Simulation summary

BaPtAl4Si2 in P4/mmm was studied in r2SCAN, where its D_calc equals 5.35 g cm⁻³, its energy above the convex hull of competing phases equals -34 meV atom⁻¹, its cohesive energy equals 4.55 eV atom⁻¹ and its Fermi-level density of states equals 0.20 per eV per atom.
Within r2SCAN, InAlO3 in R3m is found to have a formation energy of -2.54 eV atom⁻¹.
Al7CrO12 in R-3 was studied in r2SCAN, where its D_calc equals 4.15 g cm⁻³, its energy above the convex hull of competing phases equals 12 meV atom⁻¹ and its cohesive energy equals 6.32 eV atom⁻¹.
TiNb7N12 in Pm was studied in r2SCAN, where its mean linear thermal expansion coefficient at 300 K within the full quasi-harmonic approximation (r2SCAN) equals 6.9 ×10⁻⁶ K⁻¹ and its percentage of the positive CTE contribution offset by negative-Grüneisen modes at 300 K (r2SCAN) equals 0.00 %.
Within r2SCAN, La4O4TeSe in P4/mmm is found to have a D_calc of 6.36 g cm⁻³, an energy above the convex hull of competing phases of 6 meV atom⁻¹ and a cohesive energy of 6.53 eV atom⁻¹.
Within r2SCAN, a BaSr2Mg2Cu2As2P2(11-23) slab in P-3 is found to have an E_surf of 0.67 J/m2.
Within r²SCAN, without spin-orbit coupling, averaged at 300 K, over all directions, Sr3As2S6 in C2/c is found to have a direction-averaged hole mass of 0.74 m_0.
PtCu3 in I4132 was studied in r2SCAN, where its atomic volume equals 12.6 Å³/atom.